First-principles data

Within r2SCAN, an In atom (with a share of the trapped electrons; neighbours O at 2.16, 2.18, 2.20 and 2.29 Å; nearest metal Ga at 2.64 Å; 2.96 Å from the defect) at interstitial H (charge -1; as a hydroxyl; nearest metals Zn at 2.7 Å, In at 2.8 Å, Ga at 2.8 Å, In at 3.0 Å and Zn at 3.1 Å) in underdense amorphous InGaZnO4 of density 5.24 g/cm³ (remark: not checked against measurements; a learned potential made the glass; metals trap two of the electrons, and in HSE06 such forms are almost never as stable as charge +1; includes a lasting rearrangement of the glass; without the cell's charged background, about 0.2 eV higher per unit of positive charge; with the core hole its sign may differ) is found to have an initial-state In 1s binding-energy shift (relative to its element's mean in the defect-free film) of -0.19 eV and an initial-state In 1s binding-energy shift (relative to the same atom without the defect) of 0.15 eV.